DFT results

ScRh$_{4}$Si$_{2}$ [No. 62], (101) surface by r²SCAN => surface energy γ 2.2 J/m^2
Fm-3m Al(111) on P2/c MgWO4(010) by r2SCAN+rVV10 with HSE06 band edges (remark: this method failed a lab check: a barrier's change between two metals on one substrate) => n-SBH 0.356 eV, p-SBH 4.46 eV
Ar(110)/MgPdF$_{6}$(01$\bar{1}$2) junction, fit 2 by r2SCAN+rVV10 => W$_{sep}$ 0.105 J/m^2, shortest nearest-neighbour distance across the interface 3.08 Å, interface dipole potential step ΔV -0.293 eV
P63/mmc NbSe2(0001) on P41212 Ti5Si4(100) by r2SCAN+rVV10 => W$_{sep}$ 1.96 J/m^2, shortest nearest-neighbour distance across the interface 2.34 Å, work function of NbSe$_{2}$ minus that of Ti$_{5}$Si$_{4}$ 1.85 eV
CaZnHf$_{2}$O$_{6}$ [No. 148], partner: Ru(0001) by r²SCAN => work of adhesion W$_{ad}$ on Ru(0001) (r2SCAN) 0.67 J/m^2, wetting ratio with the ruthenium (0001) surface calculated using the r²SCAN meta-GGA 0.12
hexagonal BN(0001) on a cubic CdS(110) substrate by r2SCAN+rVV10 with HSE06 band edges => VBO (BN relative to CdS) 0.0270 eV, CBO (BN relative to CdS) 3.43 eV
Si$_{2}$CN$_{4}$(100)/SiO$_{2}$(100) [P4$_{1}$2$_{1}$2] junction by r2SCAN+rVV10 => shortest nearest-neighbour distance across the interface 1.63 Å
Li$_{2}$S(110) on a BaSrTi$_{2}$O$_{6}$(100) [perovskite (110)] substrate by r2SCAN+rVV10 with HSE06 band edges => VBO (Li$_{2}$S relative to BaSrTi$_{2}$O$_{6}$) 1.93 eV, CBO (Li$_{2}$S relative to BaSrTi$_{2}$O$_{6}$) 2.95 eV
Zr$_{3}$P [No. 86], (310) surface by r²SCAN => surface energy γ 1.9 J/m^2
hexagonal BN(0001) on a Pd$_{3}$P$_{2}$S$_{8}$(0001) substrate by r2SCAN+rVV10 with HSE06 band edges => VBO (BN relative to Pd$_{3}$P$_{2}$S$_{8}$) -0.168 eV, CBO (BN relative to Pd$_{3}$P$_{2}$S$_{8}$) 2.83 eV
MgBr$_{2}$(0001)/KBiS$_{2}$(10$\bar{1}$4) junction by r2SCAN+rVV10 => W$_{sep}$ 0.214 J/m^2, shortest nearest-neighbour distance across the interface 3.43 Å, interface dipole potential step ΔV -0.0953 eV
PtCoO$_{2}$(01$\bar{1}$2)/rhombohedral CuAlO$_{2}$(01$\bar{1}$2) junction by r2SCAN+rVV10 (remark: this method failed a lab check: work of separation) => W$_{sep}$ 3.04 J/m^2
CaCdZrTiO$_{6}$ [No. 77] by r²SCAN => mean atomic volume 12 Å3/atom
Tb on an AlAs(001) substrate by r2SCAN with HSE06 band edges (remark: this method failed a lab check: a barrier's change between two contacts on one III–V crystal; this method failed a lab check: a barrier's change between two nitrides or other such compounds on Si or Ge; 4f levels left out) => n-SBH 0.516 eV, p-SBH 1.48 eV
Zr(10$\bar{1}$0)/MgGeN$_{2}$(100) junction by r2SCAN+rVV10 (remark: this method failed a lab check: work of separation) => W$_{sep}$ 3.75 J/m^2
YCoSi [No. 62] by r²SCAN => magnetic moment per atom 0.0 μ_B/atom
RbF(100)/PbZrO$_{3}$(100) junction by r2SCAN+rVV10 => W$_{sep}$ 0.642 J/m^2, shortest nearest-neighbour distance across the interface 2.12 Å, interface dipole potential step ΔV -1.18 eV
Ti(10$\bar{1}$0)/BeO(11$\bar{2}$0) junction by r2SCAN+rVV10 => shortest nearest-neighbour distance across the interface 2.06 Å, interface dipole potential step ΔV 0.663 eV
Fm-3m LiF(100) on P-4m2 Ga2AsP(100) [zincblende (110)], fit 2 by r2SCAN+rVV10 => W$_{sep}$ 0.190 J/m^2, shortest nearest-neighbour distance across the interface 2.18 Å, interface dipole potential step ΔV -1.87 eV
Co$_{2}$FeAl(100)/PrOCl(001) Schottky contact by r2SCAN+rVV10 with HSE06 band edges (remark: this method failed a lab check: a barrier's change between two metals on one substrate; 4f levels left out) => n-SBH 1.64 eV, p-SBH 4.25 eV
monoclinic Al$_{2}$O$_{3}$(100) on a BeTe(110) substrate by r2SCAN+rVV10 with HSE06 band edges => VBO (Al$_{2}$O$_{3}$ relative to BeTe) -3.68 eV, CBO (Al$_{2}$O$_{3}$ relative to BeTe) 0.577 eV
Pd$_{3}$Sn(100)/CaS(100) Schottky contact by r2SCAN+rVV10 with HSE06 band edges (remark: this method failed a lab check: a barrier's change between two metals on one substrate) => n-SBH 1.14 eV, p-SBH 2.26 eV
interface of GaAsSb (Sb fraction 0.9375) with AlAs (substrate: AlAs$_{0.6}$Sb$_{0.4}$(001)) by HSE06+SOC => CBO (AlAs relative to GaAs$_{0.0625}$Sb$_{0.9375}$) -0.282 eV, VBO (GaAs$_{0.0625}$Sb$_{0.9375}$ relative to AlAs) 1.28 eV, calculated bandgap of GaAs$_{0.0625}$Sb$_{0.9375}$ 0.668 eV, calculated bandgap of AlAs 1.67 eV
t-ZrO$_{2}$(100)/hexagonal GaN(11$\bar{2}$0) junction by r2SCAN+rVV10 => W$_{sep}$ 1.46 J/m^2, shortest nearest-neighbour distance across the interface 1.90 Å, interface dipole potential step ΔV -1.67 eV